Calculated properties

AgInGeSe4 (I-4), neutral indium vacancy (V_In), 35-atom cell
functional: DFT-r2SCAN
net spin magnetic moment per cell: 1 μB
largest on-site spin moment: 0.271 μB

Ti2NbAl3 (P-3m1), (10-10) surface, 7.8 Å film
functional: DFT-PBEsol
mean nearest-neighbor separation: 2.654 angstrom
film thickness (nucleus to nucleus): 6.655 angstrom
shortest nearest-neighbor distance: 2.612 angstrom

AgCuIn2S4 (I-42m), (100) surface, 11.3 Å film
functional: PET-OMat-S (machine-learned potential)
E_surf: 0.80 J m⁻²

Tl2CdGeS4 (I-42m), (001) surface plane, 13.0 Å film
functional: DFT (LDA)
remark: doubtful
vacuum work function: 5.50 eV

NaMg2AlSe4 (I-42m), (100) surface plane, 12.6 Å film
functional: DFT-PBEsol
electron affinity: 4.15 eV

YAsO (Imm2), (100) surface plane, 9.8 Å film
functional: DFT-r2SCAN
remark: doubtful: the cell's symmetry or starting geometry may have kept it from a lower structure
vacuum work function: 3.94 eV

LuScNb2Si2 (P4mm)
functional: r²SCAN-L
near-Fermi-level density of states (DOS, window half-width ≈ 0.4 eV): 0.748 states/eV per atom

Cd3Zn2S2Se3 (Cm), I substituting for Se (next to 1 Cd and 3 Zn), 1 in 9
functional: DFT-PBEsol
calculated maximum gap around the Fermi energy: 0.489 eV
calculated HOMO-LUMO energy gap ΔE_HL: 0.000 eV

ordered Hf0.5Zr0.5VSe4 (C2/m)
functional: r²SCAN+D3(BJ)
volume per atom: 22.9 Å³/atom

Ti2AgAl3 (Cmmm), (010) surface plane, 12.4 Å film
functional: DFT-PBEsol
near-Fermi-level density of states (DOS, window half-width ≈ 0.2 eV): 0.732 states/eV per atom

YB6 (Pm-3m), substitutional rhenium on the yttrium site (Re_Y), 1 in 8
functional: r²SCAN+SOC
near-Fermi-level density of states (DOS, window half-width ≈ 0.4 eV): 0.121 states/eV per atom

Ta4WC5 (I4/mmm)
functional: MACE-MPA-0 (machine-learned potential)
volume per atom: 11.0 Å³/atom